DFT results

Q: What does r2SCAN meta-GGA give for hexagonal ThCoSn in P-62m?
A: The formation energy from the elements is -0.43 eV per atom.

Task: estimate the r²SCAN+rVV10 result for tetragonal AcSbTe3Se in P4/nmm.
Answer: formation energy from the elements -0.98 eV per atom

Q: What does r²SCAN+rVV10 give for orthorhombic RbCu2I3 in Cmcm?
A: The formation energy from the elements is -0.69 eV per atom.

Task: estimate the r2SCAN meta-GGA result for orthorhombic Zn2SnO4 in Pbam.
Answer: formation energy from the elements -1.70 eV per atom

Q: What does r2SCAN meta-GGA give for monoclinic Lu3GaZr2F20 in C2/c?
A: The formation energy from the elements is -3.99 eV per atom.

Task: estimate the r²SCAN+rVV10 result for orthorhombic KBi(IO3)4 in Pnc2.
Answer: formation energy from the elements -0.72 eV per atom

Task: estimate the r2SCAN meta-GGA result for cubic Li2PtSi in F-43m.
Answer: formation energy from the elements -0.70 eV per atom

Q: What does HSE06 hybrid DFT give for trigonal Ba2Ca7B18S36 in P-3?
A: The formation energy from the elements is -0.99 eV per atom.